DFT results

crystal, symmetry, case, theory, energy of substitution [eV]
gamma-Nb4N3, I4/mmm, "Cl substituting for N (site 1 of 2), 1 in 15", SevenNet-0 (machine-learned potential), 2.64